Computed values

Q: What does r2SCAN+rVV10 give for AgNb$_2$F$_{12}$ (space group P$\bar{1}$)?
A: The layer net moment is 1 μB per formula unit, the layer thickness between outermost nuclei is 7.77 Å, the layer spacing in the crystal is 8.54 Å and the shortest contact between layers is 2.81 Å.

Q: What does r2SCAN+rVV10 give for YbOBr (space group P4/nmm)?
A: The layer net moment is 1 μB per formula unit, the layer thickness between outermost nuclei is 5.56 Å, the layer strain when freed is -0.3 %, the layer spacing in the crystal is 8.32 Å and the shortest contact between layers is 3.86 Å.

Q: What does r2SCAN+rVV10 give for MnSe$_2$ (space group R$\bar{3}$m)?
A: The layer net moment is 3 μB per formula unit, the layer thickness between outermost nuclei is 2.80 Å, the layer strain when freed is -0.2 %, the layer spacing in the crystal is 5.94 Å and the shortest contact between layers is 3.74 Å.

Task: estimate the r2SCAN+rVV10 result for VS$_2$ (space group P$\bar{3}$m1).
Answer: layer net moment 1 μB per formula unit, layer thickness between outermost nuclei 2.86 Å, layer strain when freed -0.3 %, layer spacing in the crystal 5.75 Å and shortest contact between layers 3.46 Å

Q: What does r2SCAN+rVV10 give for PtIrS4 (space group C2/m)?
A: The layer net moment is 0.98 μB per formula unit, the layer thickness between outermost nuclei is 2.49 Å, the layer spacing in the crystal is 4.79 Å and the shortest contact between layers is 3.13 Å.

Q: What does r2SCAN+rVV10 give for C8H5CoKO5 (space group C2/c)?
A: The layer net moment is 0.00 μB per formula unit, the layer thickness between outermost nuclei is 12.97 Å, the layer spacing in the crystal is 10.13 Å and the shortest contact between layers is 2.00 Å.

Q: What does r2SCAN+U+rVV10 give for NiCo$_3$O$_8$ (space group R$\bar{3}$m)?
A: The layer net moment is 1 μB per formula unit, the layer thickness between outermost nuclei is 1.87 Å, the layer strain when freed is -0.2 %, the layer spacing in the crystal is 4.37 Å and the shortest contact between layers is 2.97 Å.

Task: estimate the r2SCAN+rVV10 result for NpBr$_4$ (space group C2/m).
Answer: layer net moment 3 μB per formula unit, layer thickness between outermost nuclei 4.83 Å, layer spacing in the crystal 6.86 Å and shortest contact between layers 3.79 Å

Task: estimate the r2SCAN+rVV10 result for BaMnC (space group P4/nmm).
Answer: layer net moment 1.39 μB per formula unit, layer thickness between outermost nuclei 5.61 Å, layer strain when freed -0.2 %, layer spacing in the crystal 9.76 Å and shortest contact between layers 4.81 Å

Task: estimate the r2SCAN+U+rVV10 result for Mn$_3$FeCl$_8$ (space group C2/m).
Answer: layer net moment 19 μB per formula unit, layer thickness between outermost nuclei 2.80 Å, layer strain when freed 0.0 %, layer spacing in the crystal 5.82 Å and shortest contact between layers 3.68 Å

Task: estimate the r2SCAN+rVV10 result for Sr$_2$NiCu (space group P6$_3$/mmc).
Answer: layer net moment 0.55 μB per formula unit, layer thickness between outermost nuclei 3.84 Å, layer strain when freed 1.0 %, layer spacing in the crystal 7.82 Å and shortest contact between layers 4.54 Å

Q: What does r2SCAN+rVV10 give for KPuBr4 (space group C2/m)?
A: The layer net moment is 5 μB per formula unit, the layer thickness between outermost nuclei is 3.14 Å, the layer spacing in the crystal is 5.75 Å and the shortest contact between layers is 3.70 Å.

Task: estimate the r2SCAN+rVV10 result for SnIrS4 (space group C2/m).
Answer: layer net moment 0.79 μB per formula unit, layer thickness between outermost nuclei 2.77 Å, layer spacing in the crystal 5.41 Å and shortest contact between layers 3.44 Å

Task: estimate the r2SCAN+rVV10 result for TiV3Te8 (space group R-3m).
Answer: layer net moment 4.19 μB per formula unit, layer thickness between outermost nuclei 3.46 Å, layer strain when freed 0.0 %, layer spacing in the crystal 6.94 Å and shortest contact between layers 4.07 Å

Task: estimate the r2SCAN+U+rVV10 result for Pu2VCl8 (space group C2/m).
Answer: layer net moment 13 μB per formula unit, layer thickness between outermost nuclei 4.19 Å, layer spacing in the crystal 6.09 Å and shortest contact between layers 3.53 Å

Task: estimate the r2SCAN+rVV10 result for ZnIrCl$_6$ (space group C2).
Answer: layer net moment 1 μB per formula unit, layer thickness between outermost nuclei 2.66 Å, layer strain when freed 0.2 %, layer spacing in the crystal 5.62 Å and shortest contact between layers 3.49 Å